Simulation summary

At the r²SCAN+rVV10 level, a surface Mo atom (bonded to 10 Mo, and to Sn of the adsorbate; level with the adsorbate-free surface's top heavy atom) beside reacted Sn(NMe2)4 (split into C4H12N2Sn (on Mo) and 2 × C2H6N (on Mo)) on bare (110)-oriented molybdenum surface (θ = 0.89 nm⁻²) (remark: other products may be lower) shows a length of the shortest molybdenum–molybdenum bond of 2.66 Å, a Mo-Mo bond length (max) of 3.23 Å and a r(Mo_surf–Sn_ads) of 2.67 Å.